Computed values

MACE-MPA-0 (machine-learned potential) gives the (001) surface of Ti2NbN3 in Immm (13.7 Å film) a surface energy γ of 2.3 J m⁻².